Calculations on 2H-phase MoS2 (P63/mmc) with 2.08% Br-for-S substitution (dopant concentration 7.7×10²⁰ cm⁻³) (bulk, neutral dopants in a periodic supercell, pristine r2SCAN+rVV10 lattice constants, 3m site symmetry, SOC neglected) with TASK on r2SCAN+rVV10 geometries (remark: not checked against measurements; another form is close in energy, and other methods may prefer it; its carriers are neither clearly free nor bound) yield a magnetic moment per impurity atom of 0.97 μ_B, a local magnetic moment of Br of 0.04 μ_B and a magnetic moment on the neighbours of Br of 0.87 μ_B.

Calculations on Ta_Hf-doped HfS2 (P-3m1) at 4.17% site fraction, 6.2×10²⁰ Ta/cm³ (bulk, neutral dopants in a periodic supercell, pristine r2SCAN+rVV10 lattice constants, -3m site symmetry, SOC neglected) with TASK on r2SCAN+rVV10 geometries (remark: not checked against measurements; another form is close in energy, and other methods may prefer it) yield a magnetic moment per impurity atom of 1 μ_B, a local magnetic moment of Ta of 0.54 μ_B and a magnetic moment on the neighbours of Ta of -0.05 μ_B.